Computed values

compound; space group; system; theory; remark; result
Si2N2O; Cmc21; Cu on Si's site, charge -2, spin 1/2, about C1 symmetry, nucleus: N with 2 Si at 1.65 Å and 1 Cu at 1.96 Å, 1.96 Å from the atom with the most spin; HSE06; -; net p spin on the atom (in its PAW sphere) 0.040 electrons
transition state of the gas-phase silylation Ti(N(CH3)2)4 + SiH4 → Ti(N(CH3)2)3(SiH3) + HN(CH3)2; -; via the spin-singlet route; ωB97X-D3(BJ); -; "magnitude of the imaginary frequency 76 cm-1; total Hirshfeld charge on the first reactant's atoms 0.47 e"
t-Hf0.5Zr0.5O2:Ba (P42/nmc) with 3.12% Ba on the cation sublattice and 1.56% charge-compensating V_O on the O sublattice; -; εxx = εyy = -3% referred to the polar phase's (001) plane, this phase's own lowest-energy orientation, one SQS realization, Zr16Hf15BaO63; r2SCAN+rVV10; the tetragonal cell is distorted, and is tetragonal only on average; "effective coordination number of O 3.3; mean bond length of O 2.122 Å"
bare Si(100) slab with p(2×2) dimer buckling; -; "surface Si atom (bonded to 3 Si, and to N of the adsorbate; 0.4 Å below the adsorbate-free surface's top heavy atom) beside intact adsorbed Co(CO)3(NO), coverage 0.85 × 10¹⁴ cm⁻²"; r2SCAN+rVV10; -; "shortest bond length Si-Si 2.31 Å; longest bond length Si-Si 2.46 Å; bond length Si-N (to the adsorbate) 1.78 Å"
adsorbate-free wurtzite-type ZnO(10-10); -; "N atom (in C6H18HfN3; bonded to 2 C and Hf, and to Zn of the surface; one of 2 alike) of the adsorbed product of the step Hf(NMe2)4 → Hf(NMe2)3* + NMe2*, coverage 0.75 × 10¹⁴ cm⁻²"; r2SCAN+rVV10; the product may have lower forms; "bond length N-C 1.47 Å; bond length N-Hf 2.23 Å; bond length N-Zn (to the surface) 2.03 Å; height above the adsorbate-free surface's top heavy atom 2.0 Å"
W(CO)(NH3) → W(NH3) + CO (gas phase); -; -; r2SCAN-D4//ωB97X-D3(BJ); not checked against measurements; bond dissociation energy at 0 K 1.91 eV
SiHCl2* → SiCl2* + H* on the Si-terminated Mo5Si3(110) surface; -; -; harmonic transition-state theory on optB88-vdW//rev-vdW-DF2; the same calculation in rev-vdW-DF2 missed its lab check on barriers; "log10 of the forward rate constant in s⁻¹ (200 °C) 6.0; log10 of the forward rate constant in s⁻¹ (300 °C) 7.3; log10 of the forward rate constant in s⁻¹ (400 °C) 8.2; log10 of the backward rate constant in s⁻¹ (300 °C, per site at unit coverages) 5.9"
CuZrSi; Pnma; r²SCAN meta-GGA geometry, axes labelled c, a, b from longest to shortest; PBEsol; -; "ballistic conductance per area (across the (001) plane) 0.327 ×10¹⁵ S/m²; ballistic conductance per area (across the (100) plane) 0.478 ×10¹⁵ S/m²; ballistic conductance per area (across the (010) plane) 0.339 ×10¹⁵ S/m²; ballistic conductance per area (across the (110) plane) 0.369 ×10¹⁵ S/m²; ballistic conductance per area (across the (101) plane) 0.435 ×10¹⁵ S/m²; ballistic conductance per area (across the (011) plane) 0.343 ×10¹⁵ S/m²"